Calculated properties

DFT (PBEsol) gives Si diffusion along the coincidence interface of Al(111) with Ti-terminated TiN(111) (matched at 13:12 surface cells, rotated by 16.1°, TiN strained by -1.7% and -1.7%) (remark: the same calculation in r2SCAN missed its lab check; an idealized interface; may depend on the cell's width) a migration barrier of the Si interstitial or interstitialcy (along [-101]) of 0.62 eV and a migration barrier of the Si interstitial or interstitialcy (along [1-21]) of 0.62 eV.